- triclinic Cu2InBTeSe3 (space group P1, triclinic): r2SCAN+SOC (remark: doubtful: it includes the strain energy of another functional's geometry) mixing energy relative to Cu2InBSe4 and Cu2InBTe4 in the I-4 structure 14.19 meV atom⁻¹